Simulation summary

At the MS0 level, the (11-20) surface of HgGaSbTe (space group R3m) (4.4 Å film) shows a VBM depth below vacuum of 5.14 eV.
At the TPSS level, a (001)-oriented surface of Ge₂Si (space group #4) (slab thickness 11.7 Å, H-passivated) shows a VBM depth below vacuum of 4.95 eV.
According to HISS, a (010)-oriented surface of Pb₅S₂SeTe₂ (space group #12) (4.4 Å slab) has a VBM depth below vacuum of 5.23 eV.
According to N12, a sheet of Sn₂S₃Te has a VBM depth below vacuum of 5.77 eV.
At the LAK level, a (11-20)-oriented surface of TlKO₂ (space group #166) (6.9 Å slab) shows a VBM depth below vacuum of 4.85 eV.
According to SG4, a (110)-oriented surface of Zr₃Ba₂O₈ (space group #12) (5.7 Å slab) has a VBM depth below vacuum of 4.85 eV.
According to HSE06, a (11-20)-oriented surface of BiInCsH (space group #156) (7.1 Å slab) has a VBM depth below vacuum of 3.82 eV.
According to r2SCAN+D3(BJ), a sheet of Pt₃Zr₂Se₁₀ (space group #12) (2L) has a VBM depth below vacuum of 5.54 eV.
According to HSE06, a (100)-oriented surface of GaCd₂AgO₄ (space group #121) (5.1 Å slab) has a VBM depth below vacuum of 7.10 eV.
At the PBEsol level, a (11-20)-oriented surface of TiW₂SiC₄ (space group #156) (8.0 Å slab) shows a VBM depth below vacuum of 4.48 eV.
At the PBEsol level, a (101)-oriented surface of lanthanum tantalate (space group #88) (9.7 Å slab) shows a VBM depth below vacuum of 5.27 eV.
According to LDA, the (010) surface of AuGaSe2 (space group Pna21) (8.5 Å film) has a VBM depth below vacuum of 5.88 eV.
According to r²SCAN, the (100) surface of MgGaNO (space group Pca21) (5.6 Å film) has a VBM depth below vacuum of 5.19 eV.
At the HSE06 level, a (101)-oriented surface of AuRbS₂ (space group #127) (14.5 Å slab) shows a VBM depth below vacuum of 4.78 eV.
According to rSCAN, a (010)-oriented surface of Al₂GaAsSb₂ (space group #8) (8.5 Å slab) has a VBM depth below vacuum of 5.19 eV.
At the r²SCAN level, a (11-20)-oriented surface of GaNiTlF₆ (space group #149) (5.2 Å slab) shows a VBM depth below vacuum of 6.23 eV.
At the HSE06 level, a (010)-oriented surface of lithium aluminum selenide (space group #33) (16.5 Å slab) shows a VBM depth below vacuum of 6.86 eV.
At the LDA level, a (010)-oriented surface of Cd₅S₂SeTe₂ (space group #8) (8.7 Å slab) shows a VBM depth below vacuum of 5.71 eV.
At the HISS level, a (010)-oriented surface of GaNa₄I₅ (space group #12) (9.1 Å slab) shows a VBM depth below vacuum of 5.96 eV.
At the HLE16 level, a neutral Se vacancy (V_Se) (site 2 of 3) in a sheet of In₄S₂Se₃Te (20-atom host supercell) (remark: doubtful) shows a VBM depth below vacuum of 7.49 eV.
According to HSE06, a (11-20)-oriented surface of Cd₃BeS₂Te₂ (space group #160) (8.4 Å slab) has a VBM depth below vacuum of 6.08 eV.
According to HSE06, a (11-20)-oriented surface of Ba₂SH₂ (space group #164) (8.9 Å slab) has a VBM depth below vacuum of 4.41 eV.
At the PBEsol level, a (100)-oriented surface of Hg₄CdSTe₄ (space group #44) (9.0 Å slab) shows a VBM depth below vacuum of 5.07 eV.
At the r2SCAN+rVV10 level, a (010)-oriented surface of Cd₄MgSe₂Te₃ (space group #8) (8.9 Å slab) shows a VBM depth below vacuum of 5.84 eV.